Calculated properties

| formula | case | theory | remark | result |
|---|---|---|---|---|
| InGaZnO4 (amorphous, low density, 5.53 g/cm³) | O atom (bonded to 1 In, 1 Ga and 2 Zn; 3.22 Å from the defect) at an O vacancy (charge 0; the missing O was bonded to 2 In and 1 Ga; nearest metals In at 1.5 Å, In at 2.0 Å, Ga at 2.9 Å, Ga at 3.2 Å and In at 3.2 Å) | r2SCAN | not checked against measurements; a learned potential made the glass; with the core hole its sign may differ | initial-state O 1s core-level binding energy shift relative to the O average in the defect-free film 0.51 eV; initial-state O 1s core-level binding energy shift relative to the same atom in the defect-free structure 0.01 eV |
| a-In–Ga–Zn–O with cation ratio In:Ga:Zn = 2:1:1 | O atom (neighbours Ga at 2.03 Å (which has 5 O), In at 2.03 Å (4 O), In at 2.14 Å (5 O), In at 2.39 Å (7 O); 2.75 Å from the defect) at an O vacancy (charge +2; the missing O was bonded to 3 In and 1 Zn; nearest metals In at 2.4 Å, Zn at 2.5 Å, In at 2.6 Å, In at 2.6 Å and In at 3.4 Å) | r2SCAN | not checked against measurements; a learned potential made the glass; without the cell's charged background, about 0.2 eV higher per unit of positive charge; with the core hole its sign may differ | initial-state O 1s core-level binding energy shift relative to the O average in the defect-free film 0.40 eV; initial-state O 1s core-level binding energy shift relative to the same atom in the defect-free structure 0.60 eV |
| amorphous In-Ga oxide (In:Ga = 1:1) | O atom (bonded to 3 In; 1.77 Å from the defect) at interstitial H (charge +1; as a hydroxyl; nearest metals Ga at 2.4 Å, In at 2.6 Å, In at 2.6 Å, In at 2.9 Å and In at 3.2 Å) | r2SCAN | not checked against measurements; a learned potential made the glass; without the cell's charged background, about 0.2 eV higher per unit of positive charge; with the core hole its sign may differ | initial-state O 1s core-level binding energy shift relative to the O average in the defect-free film -0.23 eV; initial-state O 1s core-level binding energy shift relative to the same atom in the defect-free structure 0.40 eV |
| a-In–Ga–Zn–O with cation ratio In:Ga:Zn = 1:1:4 | O atom (bonded to 1 In and 3 Zn; 2.99 Å from the defect) at an O vacancy (charge 0; the missing O was bonded to 4 Zn; nearest metals Zn at 1.5 Å, Zn at 1.8 Å, Zn at 1.9 Å, Zn at 3.2 Å and Zn at 3.3 Å) | r2SCAN | not checked against measurements; a learned potential made the glass; with the core hole its sign may differ | initial-state O 1s core-level binding energy shift relative to the O average in the defect-free film 0.24 eV; initial-state O 1s core-level binding energy shift relative to the same atom in the defect-free structure 0.16 eV |
| amorphous In-Zn-O with In:Zn = 1:3 | O atom (bonded to 2 In and 2 Zn; 3.02 Å from the defect) at an O vacancy (charge 0; the missing O was bonded to 2 In and 2 Zn; nearest metals In at 1.7 Å, Zn at 2.3 Å, In at 2.5 Å, Zn at 2.6 Å and Zn at 3.1 Å) | r2SCAN | not checked against measurements; a learned potential made the glass; it may ionize in a larger cell; includes a lasting rearrangement of the glass; with the core hole its sign may differ | initial-state O 1s core-level binding energy shift relative to the O average in the defect-free film 0.23 eV; initial-state O 1s core-level binding energy shift relative to the same atom in the defect-free structure -0.06 eV |
| a-In–Ga–Zn–O with cation ratio In:Ga:Zn = 1:3:2 | O atom (bonded to 1 In, 1 Ga and 2 Zn; 2.70 Å from the defect) at interstitial H (charge -1; as H on metal; nearest metals Zn at 1.9 Å, In at 1.9 Å, Ga at 2.6 Å, In at 2.8 Å and Zn at 2.8 Å) | r2SCAN | not checked against measurements; a learned potential made the glass; usually not the lowest form at this charge; includes a lasting rearrangement of the glass; without the cell's charged background, about 0.2 eV higher per unit of positive charge; with the core hole its sign may differ | initial-state O 1s core-level binding energy shift relative to the O average in the defect-free film 0.04 eV; initial-state O 1s core-level binding energy shift relative to the same atom in the defect-free structure -0.10 eV |
| amorphous In-Zn-O with In:Zn = 1:2 | O atom (of a hydroxyl; neighbours Zn at 1.99 Å (which has 4 O), Zn at 2.04 Å (4 O), Zn at 2.06 Å (4 O); H at 0.969 Å; 0.97 Å from the defect) at interstitial H (charge -1; as a hydroxyl; nearest metals Zn at 2.5 Å, Zn at 2.5 Å, In at 2.5 Å, Zn at 2.6 Å and Zn at 2.8 Å) | r2SCAN | not checked against measurements; a learned potential made the glass; metals trap two of the electrons, and in HSE06 such forms are almost never as stable as charge +1; without the cell's charged background, about 0.2 eV higher per unit of positive charge; with the core hole its sign may differ | initial-state O 1s core-level binding energy shift relative to the O average in the defect-free film 1.32 eV; initial-state O 1s core-level binding energy shift relative to the same atom in the defect-free structure 0.78 eV |
| a-In–Ga–Zn–O with cation ratio In:Ga:Zn = 5:1:3 | O atom (bonded to 1 In, 1 Ga and 2 Zn; 3.41 Å from the defect) at an O vacancy holding one H (charge +1; as H on metal; the missing O was bonded to 1 Ga and 2 Zn; nearest metals Ga at 1.9 Å, Zn at 2.0 Å, Zn at 2.3 Å, In at 3.0 Å and Ga at 3.4 Å) | r2SCAN | not checked against measurements; a learned potential made the glass; without the cell's charged background, about 0.2 eV higher per unit of positive charge; with the core hole its sign may differ | initial-state O 1s core-level binding energy shift relative to the O average in the defect-free film 0.47 eV; initial-state O 1s core-level binding energy shift relative to the same atom in the defect-free structure 0.06 eV |
| a-In–Ga–Zn–O with cation ratio In:Ga:Zn = 2:1:2 | O atom (bonded to 1 In, 1 Ga and 1 Zn; 2.99 Å from the defect) at interstitial H (charge +1; as a hydroxyl; nearest metals Ga at 2.3 Å, Zn at 2.4 Å, Ga at 2.5 Å, Ga at 2.9 Å and In at 3.3 Å) | r2SCAN | not checked against measurements; a learned potential made the glass; includes a lasting rearrangement of the glass; without the cell's charged background, about 0.2 eV higher per unit of positive charge; with the core hole its sign may differ | initial-state O 1s core-level binding energy shift relative to the O average in the defect-free film -0.26 eV; initial-state O 1s core-level binding energy shift relative to the same atom in the defect-free structure -0.08 eV |
| amorphous In-Ga-O with In:Ga = 2:1 | O atom (bonded to 4 In; 3.19 Å from the defect) at an O vacancy holding two H (charge 0; as two H on metals; the missing O was bonded to 4 In; nearest metals In at 2.1 Å, In at 2.2 Å, In at 2.6 Å, In at 2.6 Å and In at 3.5 Å) | r2SCAN | not checked against measurements; a learned potential made the glass; with the core hole its sign may differ | initial-state O 1s core-level binding energy shift relative to the O average in the defect-free film 0.60 eV; initial-state O 1s core-level binding energy shift relative to the same atom in the defect-free structure 0.09 eV |
| a-In–Ga–Zn–O with cation ratio In:Ga:Zn = 2:1:3 | O atom (bonded to 2 In and 2 Zn; 3.06 Å from the defect) at interstitial H (charge -1; as a hydroxyl; nearest metals Zn at 2.4 Å, Zn at 2.5 Å, In at 2.6 Å, In at 2.6 Å and In at 2.7 Å) | r2SCAN | not checked against measurements; a learned potential made the glass; metals trap two of the electrons, and in HSE06 such forms are almost never as stable as charge +1; includes a lasting rearrangement of the glass; without the cell's charged background, about 0.2 eV higher per unit of positive charge; with the core hole its sign may differ | initial-state O 1s core-level binding energy shift relative to the O average in the defect-free film 0.18 eV; initial-state O 1s core-level binding energy shift relative to the same atom in the defect-free structure -0.12 eV |
| a-In–Ga–Zn–O with cation ratio In:Ga:Zn = 2:2:1 | O atom (neighbours In at 2.07 Å (which has 5 O), In at 2.09 Å (6 O), In at 2.12 Å (6 O)), melt-quench model no. 2, without defects | r2SCAN | not checked against measurements; a learned potential made the glass | initial-state O 1s core-level binding energy shift relative to the O average in the defect-free film -0.63 eV |